Within r2SCAN meta-GGA, a Sc-for-Zr substitution in MgCu2-type V$_{2}$Zr (1 out of 8) is found to have a substitution energy of 0.65 eV.